First-principles data

We ran r2SCAN meta-GGA on La3Pd4Ag2 (C2/m) and found that its silver 4d occupation number per atom is 9.8 and its silver 4d band centre (filled states only, Fermi level at zero) is -4.94 eV. When CsRb2TlCl4 (No. 10) is calculated with HSE06 hybrid DFT, the calculated minimum direct band gap is 5.18 eV, the calculated Eg^SOC is 4.87 eV and the calculated lowest direct bandgap including spin-orbit interaction is 4.92 eV. We ran r2SCAN meta-GGA on CaIrGe (No. 62) and found that its main component Vzz of the EFG tensor at Ca is -1.09 ×10²¹ V/m², its EFG asymmetry parameter η at the Ca site is 0.74, its unsigned quadrupole coupling constant (QCC) of Ca is 1.07 MHz, its highest nuclear quadrupole resonance frequency of calcium is 0.216 MHz, its main component Vzz of the EFG tensor at Ge is 5.34 ×10²¹ V/m² and its EFG asymmetry parameter η at the Ge site is 0.41. We ran HSE06 hybrid DFT on RbMgSbS3 (P21/m) and found that its calculated band gap Eg is 2.39 eV.